{"formula": "(0 1 0) Bi₃ScO₆ surface", "sg": "P2₁/c", "case": "9.2 Å film", "xc": "HSE06", "average nearest-neighbor distance [Å]": 2.093, "slab thickness between the outermost nuclei [Å]": 7.856, "closest atom–atom distance [Å]": 1.944}
{"formula": "(1 1 0) L21 InPd₂Sc surface", "case": "6.9 Å film", "xc": "vdW-DF3-opt1", "remark": "doubtful: it includes the strain energy of another functional's geometry", "surface energy γ [J/m2]": 1.41}
{"formula": "Ag₃ScCa₂", "sg": "P4/mmm", "case": "Cd-for-Ag substitution (14-fold site), 1 in 12", "xc": "r2SCAN+D3(BJ)-ATM", "substitutional energy [eV]": -0.05}
{"formula": "(1 0 1) Sn₃Y₄La₂O₂ surface", "sg": "I4/mmm", "case": "4.6 Å film", "xc": "HISS", "remark": "doubtful: it includes the strain energy of another functional's geometry", "surface energy γ [J/m2]": 0.97}
{"formula": "chalcopyrite ZnSiAs₂", "case": "Hg-for-Zn substitution, 1 in 16", "xc": "r2SCAN+SOC", "remark": "doubtful: it includes the strain energy of another functional's geometry", "substitutional energy [eV]": 0.95}
{"formula": "ZnMgSSe", "sg": "P6₃mc", "case": "neutral Mg vacancy, 32-atom cell", "xc": "MS1", "remark": "doubtful: the moment doesn't fit the electron count, so bands are partly filled on this k-mesh", "net spin magnetisation per cell [Bohr magnetons]": 1.618, "maximum spin magnetic moment on a single atom [Bohr magnetons]": 0.228}
{"formula": "HgCuF₅", "sg": "P1̄", "case": "neutral Hg antisite on the Cu site, 28-atom cell", "xc": "HSE06", "remark": "doubtful: the moment doesn't fit the electron count, so bands are partly filled on this k-mesh", "computed largest gap near EF [eV]": 1.429, "computed energy separation between the highest filled and lowest empty states [eV]": 0.000, "net spin magnetisation per cell [Bohr magnetons]": 1.995, "maximum spin magnetic moment on a single atom [Bohr magnetons]": 1.192}
{"formula": "Y8C3Se4O", "sg": "R-3m", "case": "neutral Se vacancy (site 2 of 2), 32-atom cell, from the pure elements", "xc": "HSE06", "remark": "doubtful: it includes the strain energy of another functional's geometry", "formation energy E_f [eV]": 4.38}
{"formula": "Al₃Au₄Sr₂Ge", "sg": "P4̄m2", "xc": "r2SCAN-L", "N(E) within ~0.4 eV of EF [states/eV per atom]": 0.418}
{"formula": "(1 0 0) RuCs₄O₄ surface", "sg": "I4/m", "case": "4.3 Å film", "xc": "HSE06", "remark": "not the ground state", "maximum spin magnetic moment on a single atom [Bohr magnetons]": 1.140}
{"formula": "(1 0 0) Ga₂CuPtCa surface", "sg": "I4̄m2", "case": "8.2 Å film", "xc": "GGA-PBEsol", "computed energy gap [eV]": 0.00}
{"formula": "NiPt₂Hf", "sg": "P4/mmm", "case": "Au-for-Ni substitution, 12.5% Au", "xc": "r2SCAN+rVV10", "N(E) within ~0.4 eV of EF [states/eV per atom]": 0.390}
{"formula": "BaCaCuAl", "sg": "R3m", "xc": "HSE06", "N(E) within ~0.4 eV of EF [states/eV per atom]": 0.744}
{"formula": "(1 1 0) Ag₅ZrMg₄ surface", "sg": "P4/mmm", "case": "9.0 Å film", "xc": "r²SCAN", "E_vac − EF [eV]": 3.98}
{"formula": "Sr₂Sb₂Te", "case": "film, in (101) orientation,, about 12 Å thick (on the ordered crystal's own axes), with Bi for the outermost Sb", "xc": "LDA", "remark": "doubtful: the gap is so narrow that the bands may be crossed or inverted", "computed minimum direct band gap [eV]": 0.080}
{"formula": "ZnCdTe₂", "sg": "P4̄m2", "case": "Mn-for-Zn substitution, 1 in 8", "xc": "AM05", "remark": "doubtful: it includes the strain energy of another functional's geometry", "substitutional energy [eV]": 0.96}
{"formula": "cubic diamond (C)", "case": "neutral O in an interstitial position, 54-atom cell, from the pure elements", "xc": "MACE-MPA-0 (machine-learned potential)", "formation energy E_f [eV]": 8.72}
{"formula": "Au2Cu3", "sg": "I4/mmm", "case": "(110) surface, 8.6 Å film", "xc": "AM05", "remark": "doubtful: it includes the strain energy of another functional's geometry", "surface energy γ [J/m2]": 1.50, "experiment": "Cu0.6Au0.4 (alloy): mean surface energy = 0.93 J/m² (1123 K)"}
{"formula": "In₂BaO₄", "sg": "P2₁/m", "xc": "TASK", "optical transition energy (median) [eV]": 10.44}
{"formula": "CoPt3Cu4", "sg": "P-1", "xc": "WC", "N(E) within ~0.4 eV of EF [states/eV per atom]": 0.734, "electron spin polarization in an energy window around EF [%]": -41.96, "maximum spin magnetic moment on a single atom [Bohr magnetons]": 1.739}
{"formula": "SnZnAg₂S₂Te₂", "sg": "Fmm2", "case": "neutral Ag antisite on the Te site, 32-atom cell, from the pure elements", "xc": "MACE-MPA-0 (machine-learned potential)", "formation energy E_f [eV]": 1.11}
{"formula": "SnAu₅Y₆", "sg": "Cmmm", "case": "neutral Y vacancy (next to 7 Au, 1 Sn and 6 Y), 36-atom cell, from the pure elements", "xc": "MACE-MPA-0 (machine-learned potential)", "formation energy E_f [eV]": 1.55}
{"formula": "Al₅Se₈", "case": "film, in (001) orientation,, about 10 Å thick, with S for the outermost Se", "xc": "GGA-PBEsol", "N(E) within ~0.2 eV of EF [states/eV per atom]": 0.263}
{"formula": "Ni₄CaSb₂", "sg": "P4₂/mnm", "case": "neutral Ni vacancy, 28-atom cell", "xc": "r²SCAN", "average displacement of first-nearest-neighbor atoms away from the defect site [Å]": -0.006, "maximum host-atom displacement [Å]": 0.163}